DFT results

Formula; Symmetry; System; Functional; Remark; Substitutional energy [eV]
Al8C3N4; R-3m; F substituting for N (site 2 of 2), 1 in 12; DFT-PBEsol; -; 0.37
In₂GaBAs₄; Pm, No. 6; N substituting for As (site 7 of 8), 1 in 16; hybrid DFT (HSE06); -; 1.54
Pb₇STe₆; C2/m, No. 12; Sn substituting for Pb (site 4 of 4), 1 in 21; PET-MAD-S 1.6 (machine-learned potential); -; 0.50
Pd₂TlSe₃; P3̄m1, No. 164; Ge substituting for Tl, 1 in 6; DFT (r2SCAN); -; 1.42
Mg2Sc3Pd3; P63/mcm; Zr substituting for Sc, 1 in 12; MACE-MPA-0 (machine-learned potential); -; 0.48
Cu₄BiP₁₀; R3m, No. 160; Sn substituting for Bi, 1 in 4; DFT-PBEsol; -; -0.69
MgLa₂Zn₃Ga₄; C222, No. 21; Ge substituting for Ga (site 2 of 3), 1 in 12; hybrid DFT (HSE06); -; 0.13
VPt₃S₈; P3̄m1, No. 164; Nb substituting for Pt (site 1 of 2), 1 in 9; DFT (r2SCAN); doubtful: it includes the strain energy of another functional's geometry; -1.03
paraelectric BaAl₂O₄; -; S substituting for O (5-fold site), 1 in 24; MACE-MPA-0 (machine-learned potential); -; 3.62
Pd₃PtGe₂; C2/c, No. 15; Bi substituting for Ge, 1 in 8; DFT (r2SCAN); -; 1.20
TiWMo₂Si₈; P4/mmm, No. 123; Ag substituting for Mo, 1 in 8; PET-OMat-S (machine-learned potential); -; 3.91
Ta5Si3; Fmmm; Pd substituting for Si (9-fold site), 1 in 12; optB86b-vdW; doubtful: it includes the strain energy of another functional's geometry; 1.40
AgHg₂AlTe₄; I4̄2m, No. 121; Pt substituting for Ag, 1 in 4; LAK; doubtful: it includes the strain energy of another functional's geometry; 0.81
D024 TiPd₃; -; Nb substituting for Ti (site 1 of 2), 1 in 12; rMS-RPBEl; doubtful: it includes the strain energy of another functional's geometry; 1.05
YIr3B2; P6/mmm; S substituting for B, 1 in 12; DFT (r2SCAN); -; 1.39
Hf₂PdAg₃; P4mm, No. 99; Au substituting for Pd, 1 in 4; GAM; doubtful: it includes the strain energy of another functional's geometry; 0.62
K₂P₃; Fddd, No. 70; Ba substituting for K (8-fold site), 1 in 16; DFT (r2SCAN); -; -0.46
Hf₅S₄Se₄Te₂; Cm, No. 8; Sb substituting for Se (site 3 of 4), 1 in 8; r2SCAN+D3(BJ)+SOC; doubtful: it includes the strain energy of another functional's geometry; 2.66
HfWTi₂C₄; R3̄m, No. 166; P substituting for C (next to 3 Hf and 3 Ti), 1 in 16; DFT (r2SCAN); -; 1.20
TiCoPtGa; R3m, No. 160; Si substituting for Ga, 1 in 8; MACE-MPA-0 (machine-learned potential); -; 0.10
tetragonal YC₂; I4/mmm, No. 139; Ge substituting for C, 1 in 16; DFT (r2SCAN); -; 2.25
NiCu₆Al; P4/mmm, No. 123; Au substituting for Cu (next to 2 Al, 8 Cu and 2 Ni), 1 in 24; r2SCAN+rVV10+SOC; doubtful: it includes the strain energy of another functional's geometry; -0.02
VMoSb₄; Cm, No. 8; Nb substituting for Mo, 1 in 6; mBEEF; doubtful: it includes the strain energy of another functional's geometry; -0.81
Cs₂AgNbSe₄; Fddd, No. 70; Ti substituting for Nb, 1 in 4; DFT (r2SCAN); -; 0.19